Computed values

When Au2GeO3 [P212121] is calculated with r²SCAN, the vertical energy gap from the conduction band edge to the next band up is 0.00 eV, the minimum VB1–VB2 splitting over states near the VBM is 0.00 eV, the m_h* along the lightest direction is 1.29 m0, the largest principal effective mass of holes is 4.49 m0, the abs(E_v↑ − E_v↓) is 0.00 eV and the energy separation between the highest and second-highest valence bands at the VBM k-point is 0.10 eV.